Formula; Symmetry; Method; Result
Sn2NiCuPd; P3m1, #156; HISS; density of states within about 0.2 eV of the Fermi level 0.224 states/eV per atom
PdGeS4; P2/m; r2SCAN+rVV10; "density 4.324 g/cm³; mean distance to the nearest neighbour 2.378 Å; lattice constant a 5.963 Å; lattice constant b 3.447 Å; lattice constant c 6.058 Å; β of the conventional cell 108.6 °"